Simulation summary

Crystal & System & Method & Mean Ce–O(hydroxido) bond length [Å] & Average Ce–O$_{w}$ bond distance [Å] & n$_{HB}$ donated to outer-shell waters & Number of H-bonds accepted from outer-shell waters \\
\hline
[Ce(OH)(H$_{2}$O)$_{8}$]²⁺(aq) & capped square antiprismatic, doublet & B3LYP-D4/C-PCM with 12 explicit outer waters & 2.443 & 2.665 & 15 & 7 \\